Simulation summary

Task: estimate the r2SCAN result for TiVRh (P2/c) (-1.5% biaxial strain in the (001) plane).
Answer: longest distance from V to its first shell of neighbours 3.217 Å and strain normal to the (001) plane 1.686 %

Task: estimate the HSE06+D3 result for monoclinic GeCl3F3Si (#12).
Answer: lattice constant a 13.22 Å, lattice constant b 9.614 Å, lattice constant c 6.331 Å, density 2.185 g/cm³, mean distance to the nearest neighbour 1.863 Å and β of the conventional cell 93.90 °